Calculated properties

Task: estimate the r2SCAN with the gap of HSE06, with independent particles result for α-SnO (space group P4/nmm).
Answer: k_film(248 nm) 1.69 and index of refraction of the film at 248 nm 2.58